DFT (LDA) gives B2 AlCo (remark: doubtful) a mean carrier speed at the Fermi energy of 3.063 10⁵ m/s.
DFT (LDA) gives Al$_{3}$Cu$_{3}$Ru$_{4}$ [C2/m] a density of states N(E) averaged over approximately E$_{F}$ ± 0.2 eV of 0.792 states/eV per atom.
DFT-r2SCAN predicts that the (001) MgO$_{2}$Sr surface [Pnma] (11.4-Å-thick slab) (remark: doubtful: it includes the strain energy of another functional's geometry) has an E$_{surf}$ of 1.1 J m⁻².
r²SCAN+rVV10 gives the point defect $\mathrm{Fe_{Cr}}^{0}$ in CrFeO$_{3}$ [R-3] (vs. pure elements, 40 atoms/cell) a formation energy of 1.9 eV.